Computed values

1. orthorhombic K₅OIBr₂ in Immm, orthorhombic: r2SCAN+rVV10 electrons per atom (filled shells, K 3p) 6.0, band centre from the valence band top (filled shells, K 3p) -14.26 eV, electrons per atom (filled shells, O 2p) 5.4, band centre from the valence band top (filled shells, O 2p) -0.54 eV, electrons per atom (filled shells, I 5p) 5.7, band centre from the valence band top (filled shells, I 5p) -3.46 eV
2. Zr7Sn in Fm-3m: DFT (r2SCAN) electrons per atom (filled shells, Zr 4d) 3.1, band centre from the Fermi level (filled shells, Zr 4d) -1.38 eV, electrons per atom (filled shells, Sn 5s) 1.3, band centre from the Fermi level (filled shells, Sn 5s) -7.94 eV, electrons per atom (filled shells, Sn 5p) 3.1, band centre from the Fermi level (filled shells, Sn 5p) -2.70 eV
3. orthorhombic WMo₂NiB₃ in Cmcm, orthorhombic: DFT (r2SCAN) electrons per atom (filled shells, W 5d) 4.8, band centre from the Fermi level (filled shells, W 5d) -4.10 eV, electrons per atom (filled shells, Mo 4d) 5.2, band centre from the Fermi level (filled shells, Mo 4d) -3.67 eV, electrons per atom (filled shells, Ni 3d) 8.7, band centre from the Fermi level (filled shells, Ni 3d) -2.97 eV
4. monoclinic BaZrCl₆ in C2/c, monoclinic: r2SCAN+rVV10 electrons per atom (filled shells, Ba 5p) 6.0, band centre from the valence band top (filled shells, Ba 5p) -10.77 eV, electrons per atom (filled shells, Zr 4d) 2.4, electrons per atom (filled shells, Cl 3p) 5.5, band centre from the valence band top (filled shells, Cl 3p) -1.44 eV
5. tetragonal TiGaAl₂ in I4/mmm, tetragonal: DFT (r2SCAN) electrons per atom (filled shells, Al 3p) 2.2, band centre from the Fermi level (filled shells, Al 3p) -3.57 eV
6. tetragonal Sr₂Zn₃Al₄Ge in P-4m2, tetragonal: DFT (r2SCAN) electrons per atom (filled shells, Ge 4p) 3.2, band centre from the Fermi level (filled shells, Ge 4p) -3.49 eV
7. rhombohedral Sr₂AsI in R-3m, rhombohedral: r2SCAN+rVV10 electrons per atom (filled shells, As 4s) 1.8, band centre from the valence band top (filled shells, As 4s) -8.67 eV, electrons per atom (filled shells, As 4p) 5.0, band centre from the valence band top (filled shells, As 4p) -0.56 eV, electrons per atom (filled shells, I 5p) 5.7, band centre from the valence band top (filled shells, I 5p) -3.75 eV
8. rhombohedral Pt₃InB in R-3m, rhombohedral: DFT (r2SCAN) electrons per atom (filled shells, B 2p) 2.4, band centre from the Fermi level (filled shells, B 2p) -5.62 eV